Simulation summary

When a neutral vacancy on the In sublattice in Rb2TlInO4 [P2/m] (32 atoms/cell) is calculated with r2SCAN-L, the net μ_spin per cell is 3 Bohr magnetons and the largest local spin magnetic moment μ_spin is 0.241 Bohr magnetons.
We ran hybrid DFT (HSE06) on a (11-20) film of TaCo2NiSi5 (thickness t ≈ 8 Å (ordered-cell indices), Pt substitution at the outermost Co sites) and found that its calculated band gap is 0.00 eV.
We ran DFT (PBEsol) on MgSiPAs [Cc] and found that its V/N is 21.9 Å³/atom.
When the (10-11) face of Ni4Zn [R-3m] (6.5 Å thick layer) is calculated with hybrid DFT (HSE06), the calculated band gap is 0.00 eV.
We ran r2SCAN+rVV10 on a neutral Se interstitial in Pb4SSe3 [Pmm2] (32-atom cell, from the pure elements) and found that its E_f is 1.80 eV.
When MnNiCu2 [I-4m2] is calculated with DFT (PBEsol), the calculated band gap is 0.00 eV.
When a neutral vacancy on the Hg sublattice (site 2 of 3) in Hg3ZnSe2Te2 [Pm] (relative to the pure elements, supercell of 32 atoms) is calculated with WC (remark: doubtful: it includes the strain energy of another functional's geometry), the E_f is 1.25 eV.
We ran DFT (PBEsol) on Hf3Zr2Mn [Cmmm] and found that its density of states N(E) averaged over approximately E_F ± 0.2 eV is 0.686 states/eV per atom.
When the (110) face of Ba3Ca [P4/mmm] (16.9 Å thick layer) is calculated with optB88-vdW, the density of states N(E) averaged over approximately E_F ± 0.2 eV is 1.574 states/eV per atom.
When a Sn-on-Nb substitution in Zr2Nb3Fe [R-3m] (1/12 substitution) is calculated with DFT (r2SCAN), the density of states N(E) averaged over approximately E_F ± 0.4 eV is 0.799 states/eV per atom.
When a neutral vacancy on the Hf sublattice in Hf2Pt9Bi [P4/mmm] (relative to the pure elements, supercell of 24 atoms) is calculated with optPBE-vdW (remark: doubtful: it includes the strain energy of another functional's geometry), the E_f is 4.19 eV.
When a Ge-on-Si substitution in SrCu3Si2 [P6_3/mmc] (1/12 substitution) is calculated with PET-OMat-S (machine-learned potential), the energy of substitution is -0.05 eV.
When Ca substituting for Sr in Sr2AuCu3Sn4 [C222] (1 in 6) is calculated with DFT (r2SCAN), the energy of substitution is 0.29 eV.
We ran BEEF-vdW on the (010) face of SrZnSn2 [P2_1/m] (9.0 Å thick layer) (remark: doubtful) and found that its density of states N(E) averaged over approximately E_F ± 0.2 eV is 0.343 states/eV per atom.
We ran PET-OMAD-S (machine-learned potential) on Y2LuSc3Pd6 [Immm] and found that its S-wave velocity of the polycrystalline material is 1.818 km s⁻¹ and its Debye temperature derived from elastic moduli is 229.2 K.
When the (110) face of SrHfPd2 [P4/mmm] (9.6 Å thick layer) is calculated with TM, the E_vac − E_F is 2.93 eV.